When RbLiSe (rubidium lithium selenide) in P4/nmm, #129 is calculated with r2SCAN+rVV10, the field gradient Vzz (Rb) is 0.73 ×10²¹ V/m², the field gradient's asymmetry (Rb) is 0.00, the quadrupole coupling size (Rb) is 2.36 MHz, the highest NQR line (Rb) is 1.18 MHz, the field gradient Vzz (Li) is 0.076 ×10²¹ V/m² and the field gradient's asymmetry (Li) is 0.00. We ran DFT-r2SCAN on Ba₂InSn₆ intermetallic in P3̄m1, #164 and found that its absorption of a small sphere in water (400 to 700 nm) is 13 μm²/μm³ and its absorption of a small sphere in water (700 to 1350 nm) is 4.3 μm²/μm³. When Ca₂Ni₄AlGe₃ (calcium nickel aluminum germanide) in P4̄m2, #115 is calculated with DFT-r2SCAN, the quadrupole coupling size (Al) is 5.47 MHz and the highest NQR line (Al) is 1.64 MHz. When BaRhIn₄ intermetallic in Cmcm, #63 is calculated with DFT-r2SCAN, the interband ε2 (3 eV) is 8.6 and the interband ε2 (5 eV) is 5.2.